compound, space group, system, theory, remark, result
BaBr2F8, "I-4, No. 82", "Va_{Br}^0, calculated in a cell of 44 atoms", HSE06, doubtful, theoretical largest spacing between adjacent energy levels near the Fermi level 2.956 eV
Ti5Ru4Al, "P4/mmm, No. 123", -, PBEsol, -, lowest Γ-point phonon frequency excluding acoustic modes (imaginary reported as negative) 73.28 cm^-1